DFT results

Calculations on an O atom (bonded to 2 Ga and 1 Zn; 3.66 Å from the defect) at interstitial H (charge -1; as H on metal; nearest metals Zn at 1.6 Å, Zn at 1.7 Å, Zn at 2.8 Å, Ga at 3.0 Å and Zn at 3.1 Å) in Ga-Zn-O in the amorphous phase (Ga:Zn at. ratio 2:1) with HSE06 on r2SCAN geometries (remark: such values missed their lab check; a learned potential made the glass; usually not the lowest form at this charge) yield a ¹⁷O C_Q of 5.77 MHz. With HSE06 on r2SCAN geometries, we obtain for an O atom (bonded to 2 In and 1 Zn at 1.95 to 2.09 Å) in In-Zn-O in the amorphous phase (In:Zn at. ratio 2:1) (melt-quench model no. 5, without defects) (remark: such values missed their lab check; a learned potential made the glass) a ¹⁷O C_Q of 5.32 MHz.